Simulation summary

Compound	Space group	Case	Functional	Result
UWB$_{4}$	#65	neutral U vacancy, 24-site supercell	LDA	DOS near E$_{F}$ (about ±0.4 eV) 0.741 states/eV per atom; spin polarization ratio near the Fermi energy 8.57 %; largest on-site spin moment 0.453 Bohr magnetons
SrSi$_{2}$	#166	-	r²SCAN+SOC	DOS near E$_{F}$ (about ±0.4 eV) 0.154 states/eV per atom
Pd$_{4}$AuSn	#12	-	r²SCAN	mean atomic volume 16 A^3/atom
MnRhNiGa	F-43m	(110) surface, 8.3 Å film	r²SCAN+rVV10	work function φ 4.7 eV